Formula	Space group	System	Method	Remark	Result
the reaction Cu(dmap)2* → Cu(dmap)* + dmap* on Al-terminated θ-CuAl2(001) precovered with 16.4 H per nm²	-	1.83 nm² cell, dmap: 1-dimethylamino-2-propoxide	rev-vdW-DF2	this method missed its lab check on clean surfaces' barriers; the surface itself rearranges; the layer rearranges into a higher form than its reference, and a lower one may exist; may include a further rebuilding of the surface	Ea,app (from the gas-phase reactant) -3.54 eV
clean W(110) + 3.5 Cl/nm²	-	recoil ejection of WCl from the surface, single trajectory, E_recoil = 12.74 eV, whole-group kick of WCl (shared ligands counted) outward along the surface normal, 10 W-W + 2 Cl-W anchoring bonds, W depth 1.91 Å below the highest atom, 0.85 nm² cell at 0 K	r2SCAN molecular dynamics	-	restoring force on WCl at 16.14 fs 3.76 eV/Å; restoring force on WCl at 33.46 fs 3.49 eV/Å; restoring force on WCl at 52.17 fs 4.51 eV/Å; restoring force on WCl at 71.94 fs 3.40 eV/Å; restoring force on WCl at 94.35 fs 3.07 eV/Å; restoring force on WCl at 124.47 fs 2.41 eV/Å
In-Ga-Zn oxide (amorphous, 5:1:3 metal atomic ratio)	-	In atom (bonded to 5 O; 3.87 Å from the defect) at interstitial H (charge -1; as H on metal; nearest metals Zn at 1.7 Å, In at 1.9 Å, Zn at 2.5 Å, Ga at 2.9 Å and In at 3.2 Å)	LAK on r2SCAN geometries	such values missed their lab check, which had only other elements; a learned potential made the glass; usually not the lowest form at this charge	¹¹⁵In C_Q 244 MHz
amorphous Ta2O5 with a surface OH concentration of 4.7 per nm²	-	reaction O-H* + O-AlMe(OiPr)* → (O)2Al(OiPr)* + CH4 (later ligand exchange; following O-H* + AlMe2(OiPr) → O-AlMe(OiPr)* + CH4; the grafted Al is bonded to one O and one OH of the surface), 1.27 nm² slab cell	ωB97M-V//r2SCAN+rVV10	r2SCAN+rVV10 missed its lab check on barriers; may be largely strain; one patch of a glass that a learned potential made	Ea 1.04 eV; Ea,rev (from adsorbed products) 1.56 eV
wurtzite ZnO with Co on 4.17% of the cation sites	-	stress-free, one quasi-random Zn46Co2O48 cell	r2SCAN+rVV10	-	average AIM (Bader) charge of Zn 1.29 e; average AIM (Bader) charge of Co 1.28 e; average AIM (Bader) charge of O -1.29 e
SiO2 on the (001) surface of Si0.75Ge0.25 constrained in plane to the silicon lattice	-	interstitial H (charge -1; 4.5 Å into the amorphous SiO2 from the interface; nearest its centre are H at 0.0 Å, Si at 1.5 Å and O at 2.3 Å) in a stack	PBEsol on HSE06 geometries	atoms' shifts narrowly missed their lab check; one small model of the interface; the alloy is an ordered stand-in	initial-state contribution to the defect-induced Si 2p binding-energy shift of an atom 3.1 Å from the defect's center -1.29 eV; defect-induced O 1s core-level binding energy shift (initial-state approximation, single atom at 3.1 Å from the defect centre, lower-valued of 2 groups there) -0.76 eV; change in O 1s binding energy on introducing the defect (initial-state model, 2-atom average for the higher-valued of 2 kinds of site 3.1 Å from the defect centre) -0.49 eV; initial-state contribution to the defect-induced O 1s binding-energy shift of an atom 3.3 Å from the defect's center -0.72 eV; initial-state contribution to the defect-induced Si 2p binding-energy shift of an atom 3.5 Å from the defect's center -0.50 eV; initial-state contribution to the defect-induced O 1s binding-energy shift of an atom 3.7 Å from the defect's center -0.39 eV
amorphous InGaZnO4 with 6.9 OH per nm²	-	band of the symmetric Si-Cl stretch of Cl bonded to Si (mixed with the skeletal bend at Si bonded to two Cl, O and Si; Si-Si stretch of Si bonded to three Cl and Si; the 3rd highest in wavenumber of 3 such; one mode per cell) at the reacting site after the step O-H* + Si2Cl6 → O-Si(SiCl3)Cl2* + HCl (SiCl3 = trichlorosilyl), 1.2 nm² cell	DFT-PBEsol	one small patch, and a learned potential made the glass; the product may have lower forms	mean length of the bonds involved in the stretch 2.060 angstrom
monoclinic HfO2	P21/c	defect pair of the oxygen vacancy and lanthanum at the hafnium position, O site (3 × Hf, 2.04–2.14 Å), q = -1	DFT-r2SCAN	such values missed their lab check	defect-induced change in the 1s binding energy of one oxygen atom 2.3 Å from the center of the defect (initial-state model, relative to the perfect crystal) -0.49 eV; defect-induced change in the 1s binding energy of one oxygen atom 2.5 Å from the center of the defect (initial-state model, relative to the perfect crystal) -0.58 eV; defect-induced change in the 1s binding energy of one oxygen atom 2.6 Å from the center of the defect (initial-state model, relative to the perfect crystal) -0.39 eV; initial-state O 1s BE shift vs. pristine bulk (one atom at 2.7 Å from the defect center, lower-valued of 2 distinct environments there) -0.32 eV; initial-state O 1s core-level binding energy shift relative to the pristine crystal for an atom 2.7 Å from the defect center (higher value of 2 inequivalent site types at that distance) 0.09 eV; defect-induced change in the 1s binding energy of one oxygen atom 3.0 Å from the center of the defect (initial-state model, relative to the perfect crystal) -0.05 eV
In-Ga-Zn oxide (amorphous, 2:1:1 metal atomic ratio)	-	nearest metal to an H on metal at an O vacancy holding two H (charge 0)	r2SCAN ΔSCF	not checked against measurements; a learned potential made the glass	average Zn 2p chemical shift at 4 zinc sites from the mean zinc binding energy in the defect-free film 0.36 eV; lower end of the range of Zn 2p binding-energy shifts ΔEb at 4 Zn sites (zero at the Zn mean of the film without defects) 0.17 eV; ΔBE(Zn 2p) relative to the Zn mean in the defect-free film (max of 4 Zn sites) 0.54 eV; 1σ width of the Zn 2p core-level shift (CLS) distribution for the 4 sites where that species is Zn 0.15 eV
amorphous gallium zinc oxide with an atomic Ga:Zn ratio of 1:2	-	Ga atom (with a share of the trapped electrons; neighbours O at 1.86, 1.87 and 1.99 Å; nearest metal Zn at 2.44 Å; 2.39 Å from the defect) at interstitial H (charge -1; as a hydroxyl; nearest metals Ga at 2.4 Å, Zn at 2.5 Å, Zn at 2.5 Å, Zn at 2.7 Å and Zn at 2.7 Å)	DFT-r2SCAN	not checked against measurements; a learned potential made the glass; metals trap two of the electrons, and in HSE06 such forms are almost never as stable as charge +1; includes a lasting rearrangement of the glass; without the cell's charged background, about 0.2 eV higher per unit of positive charge; with the core hole its sign may differ	initial-state Ga 1s binding energy relative to the average for gallium in the defect-free film -0.18 eV; defect-induced initial-state shift in the Ga 1s binding energy of the same atom 0.59 eV
amorphous indium gallium oxide with an atomic In:Ga ratio of 1:5	-	O atom (bonded to 3 Ga; 1.76 Å from the defect) at interstitial H (charge -1; as a hydroxyl; nearest metals Ga at 2.3 Å, Ga at 2.5 Å, Ga at 2.6 Å, Ga at 2.7 Å and Ga at 2.7 Å)	LAK on r2SCAN geometries	such values missed their lab check; a learned potential made the glass; metals trap two of the electrons, and in HSE06 such forms are almost never as stable as charge +1; includes a lasting rearrangement of the glass	oxygen-17 quadrupolar coupling C_Q 3.27 MHz
cubic NTi	Fm-3m	(100) cleavage with C occupying interstitial sites on the fracture plane, 2.79 C/nm² (1 per 4 in-plane primitive cells), charge-neutral cell, cleaved between planes 2.12 Å apart, Ti and N in the outermost layer of both faces	PBEsol on rescaled r2SCAN geometries	not checked against measurements	rigid ΔW_sep per C atom (doped minus pure crystal) -1.70 eV; ideal cleavage strength (rigid separation, estimated at the opening where the r2SCAN stress peaks) 27.0 GPa; relative change in cohesive strength vs. the pure crystal (estimated at the r2SCAN peak-stress separation) -19.5 %
the third transition state in the aqueous cleavage of the Ti-O bond of TiF3-OSi(OH)3 (a cluster model of a silicate of Ti) by H3PO4	-	3 further explicit waters, etchant at 1 mol/L, a path on which the metal first binds the new group; at this point: Ti-O breaks	ωB97M-V/SMD//B3LYP-D4	-	intrinsic atomic orbital (IAO) charge on the Ti center 1.67 e; q_IAO(leaving O) -0.92 e
Si(100)-(2×1), with one H on each dimer atom, after adding 5.1 HF per nm²	-	one impact of a neutral 25 eV Ar atom, incident along the normal, on a line that passes 1.55 Å from F 0.4 Å above the top and 1.44 Å from Si 0.5 Å below the top, slab at 0 K	r2SCAN molecular dynamics	not checked against measurements; a longer run might end differently; one trajectory, not a mean	count of broken slab bonds among the remaining atoms after relaxation 0.00; number of new slab bonds among the atoms that stay, after relaxing 0.00
H-passivated Ge(110)	-	reaction Si2Cl6(g) + H* → SiCl3* + SiHCl3(g) (exchange with a surface group; the two bonds swap partners) at a surface Ge atom, 1.36 nm² slab cell	rev-vdW-DF2//r2SCAN+rVV10	not checked against measurements	Ea (relative to the adsorbed state) 2.13 eV; apparent barrier referenced to separated reactants 1.78 eV; Ea,rev (from adsorbed products) 2.46 eV; overall barrier height, largest energy difference between any state and a later, higher one, counting desorption 2.13 eV
gaseous RuCl2I2	-	-	PBE0-D3(BJ)//ωB97X-D3(BJ)	a ground state's spin is unsure	ΔE(singlet → triplet) 5.8 kJ/mol; energy of the quintet relative to the singlet 12.2 kJ/mol